First-principles data

Q: What does DFT-PBEsol give for Sc3Pd2Hg in P4/mmm (on the lattice of Sc3Cu2Hg) (remark: doubtful)?
A: The density of states within about 0.2 eV of the Fermi level is 0.825 states/eV per atom.

Q: What does AM05 give for triclinic CoCdMgAs₂O₈ in P1, #1 (ε_biax = +0.8% in the (001) plane)?
A: The net magnetic moment is 0.23 μB per atom.

Q: What does DFT-r2SCAN give for orthorhombic SnCoCuSe₄ in Imma, #74 (ε_biax = +3% in the (001) plane)?
A: The energy relative to the unstrained cell is 12.67 meV/atom and the mean in-plane stress, positive in tension is 3.093 GPa.

Q: What does DFT (LDA) give for triclinic C₁₄H₁₄Cl₂HgN₂O in P-1, #2 (remark: doubtful)?
A: The hole mass (harmonic mean over directions) is 2.726 m_e.

Task: estimate the PET-OMat-S (machine-learned potential) result for Nb6Mo5Co in Immm.
Answer: lowest optical phonon at the zone centre (negative if imaginary) 125.2 cm⁻¹

Task: estimate the rev-vdW-DF2 result for SrMg2Ag2 in I4/mmm (remark: doubtful: it includes the strain energy of another functional's geometry).
Answer: formation energy -0.26 eV per atom

Task: estimate the DFT-PBEsol result for monoclinic Ru₂CuIr₂Co₂ in Pm, #6 (same cell size and shape as Co₂Ni₂CuRu₂).
Answer: density of states within about 0.4 eV of the Fermi level 1.024 states/eV per atom, spin polarisation near the Fermi level -13.48 % and largest spin moment on one atom 1.615 μB

Q: What does SevenNet-l3i5 (machine-learned potential) give for rhombohedral In₄Ba₃O₉ in R32, #155?
A: The bulk modulus is 104 GPa.

Task: estimate the DFT-r2SCAN result for monoclinic Pt₃HfSi₄ in Pm, #6 (remark: doubtful: it includes the strain energy of another functional's geometry).
Answer: formation energy -0.59 eV per atom

Task: estimate the PET-OMat-S (machine-learned potential) result for monoclinic Pt₃PdLa₄Si₄ in C2, #5 (ε_biax = +1% in the (001) plane).
Answer: energy relative to the unstrained cell 1.815 meV/atom and mean in-plane stress, positive in tension 1.232 GPa

Task: estimate the PET-OMAD-S (machine-learned potential) result for orthorhombic IrY₄Te₃ in Cmmm, #65 (Imma ordering).
Answer: bulk modulus 66 GPa

Task: estimate the r2SCAN+rVV10 result for rhombohedral NiCoW₂Nb₄ in R-3m, #166.
Answer: density of states within about 0.2 eV of the Fermi level 0.838 states/eV per atom, spin polarisation near the Fermi level 2.30 % and largest spin moment on one atom 1.634 μB

Q: What does DFT-HSE06 give for monoclinic Zn₄Hg₂S₂Te₃Se in Cm, #8?
A: The theoretical band gap is 0.56 eV.

Task: estimate the ωB97X result for triclinic C₁₄N₂H₆SeS in P1, #1 (P = 1.5 GPa).
Answer: theoretical smallest direct gap 6.724 eV

Task: estimate the DFT-PBEsol result for tetragonal LiCoBa₂N in P4/mmm, #123 (same cell size and shape as Ba₂CoAgN).
Answer: density of states within about 0.2 eV of the Fermi level 0.548 states/eV per atom, shear modulus (Hill average) 27.74 GPa, Young's modulus (Hill average) 71.16 GPa, elastic constant C11 98.56 GPa, elastic constant C12 13.25 GPa and elastic constant C13 17.44 GPa

Task: estimate the DFT-r2SCAN result for Zr4NiGa in P4/mcc (at 12 GPa).
Answer: volume 17.8 Å³ per atom

Q: What does TPSS give for rhombohedral GaLiPdBa in R3m, #160?
A: The density of states within about 0.2 eV of the Fermi level is 0.763 states/eV per atom and the mean Fermi velocity is 3.411 10⁵ m/s.

Q: What does DFT-HSE06 give for monoclinic NiPtRu₄ in Cm, #8 (Cm ordered phase, 38% dissimilar pairs)?
A: The density of states within about 0.4 eV of the Fermi level is 0.843 states/eV per atom.

Task: estimate the DFT-PBEsol result for Ba2MgHgAs4 in I-4m2.
Answer: formation energy -0.71 eV per atom

Task: estimate the r2SCAN+D3(BJ) result for monoclinic C₁₄H₁₂F₄Br₂N₂ in P2₁/c, #14 (remark: doubtful: the cell isn't fully relaxed).
Answer: formation energy -0.32 eV per atom

Q: What does rVV10 give for triclinic C₁₁H₁₇NO₃ in P1, #1 (remark: doubtful)?
A: The mean electron effective mass is 4.88 electron masses.

Task: estimate the DFT-r2SCAN result for Y8C2BiAs3 in Amm2.
Answer: density of states within about 0.4 eV of the Fermi level 0.663 states/eV per atom

Q: What does MACE-MPA-0 (machine-learned potential) give for HfAl3C3Si in R3m (remark: without LO-TO splitting)?
A: The highest zone-center phonon frequency is 585 cm⁻¹.

Q: What does DFT-PBEsol give for monoclinic Zr₂In₂Se₃S₃ in Pm, #6 (ε_biax = +1% in the (001) plane)?
A: The density of states within about 0.2 eV of the Fermi level is 0.575 states/eV per atom, the energy relative to the unstrained cell is 0.910 meV/atom and the mean in-plane stress, positive in tension is 0.536 GPa.

Q: What does DFT-PBEsol give for rhombohedral PbCaF₆ in R-3, #148 (remark: without LO-TO splitting)?
A: The highest zone-center phonon frequency is 512 cm⁻¹.

Task: estimate the BEEF-vdW result for orthorhombic CrZn₂S₄ in Ama2, #40.
Answer: net magnetic moment 0.29 μB per atom

Q: What does GW (G₀W₀@PBE) give for rhombohedral ZnSiO₃ in R32, #155?
A: The theoretical smallest direct gap is 5.988 eV.

Task: estimate the SevenNet-0 (machine-learned potential) result for V4HfSiN2 in P-6m2.
Answer: lowest optical phonon at the zone centre (negative if imaginary) 43.23 cm⁻¹

Q: What does PET-OMat-S (machine-learned potential) give for AgAl2AsSe2 in I-4m2?
A: The lowest optical phonon at the zone centre (negative if imaginary) is 44.88 cm⁻¹.

Task: estimate the GW (G₀W₀@HSE06) result for HfAl2F8 in C2/m (+2% biaxial strain in the (010) plane, other dimensions held).
Answer: theoretical band gap 6.64 eV

Task: estimate the MACE-MPA-0 (machine-learned potential) result for cubic PbSnCr₆ in Pm-3, #200.
Answer: longitudinal speed of sound in a polycrystal 4.366 km/s, transverse speed of sound in a polycrystal 1.594 km/s and elastic Debye temperature 222.0 K

Task: estimate the PBEsol+DMFT result for tetragonal Ga₂Ni₂Sr in I4/mmm, #139.
Answer: largest lasting moment of a d shell in the paramagnet 0.088 μB, largest instantaneous moment of a d shell 0.977 μB and mass enhancement of the quasiparticles 1.220